Computed values

Formula; Space group; System; Theory; Remark; Highest zone-center phonon [cm⁻¹]
NiIn4; Im-3m; -; HSEsol; without LO-TO splitting; 224
Ba2SrInO; No. 123; -; GGA-PBEsol; without LO-TO splitting; 216
C2H6N10O2; P-1; at 6 GPa; rVV10; without LO-TO splitting; 3097
LaCoAs2; No. 129; -; MACE-MPA-0 (machine-learned potential); without LO-TO splitting; 256
SrB2O4; No. 66; -; GGA-PBEsol; without LO-TO splitting; 1228
OsIn2; No. 70; -; GGA-PBEsol; without LO-TO splitting; 228
Heusler UNi2In; -; +3.6% biaxial strain in the (001) plane, other dimensions held; SevenNet-l3i5 (machine-learned potential); without LO-TO splitting; 138
Pt2Ni3In4; P3m1; -; MACE-MPA-0 (machine-learned potential); without LO-TO splitting; 247
GdPdGe; No. 189; -; MACE-MPA-0 (machine-learned potential); without LO-TO splitting; 168
BaCu2Ga5; No. 71; -; GGA-PBEsol; without LO-TO splitting; 267
PdCu4Ni2; P-1; -; GGA-PBEsol; without LO-TO splitting; 260
C6H8N2O2; No. 14; at 2 GPa; r2SCAN+D3(BJ); without LO-TO splitting; 3196
Y3MnO; No. 127; -; GGA-PBEsol; without LO-TO splitting; 389
SrBrCl; Cmmm; -; PET-MAD-S 1.6 (machine-learned potential); without LO-TO splitting; 225
BaAg2ZnPb; No. 44; -; GGA-PBEsol; without LO-TO splitting; 171
Cu2MgI4; Cmmm; -; PET-OMAD-S+D3(BJ) (machine-learned potential); without LO-TO splitting; 259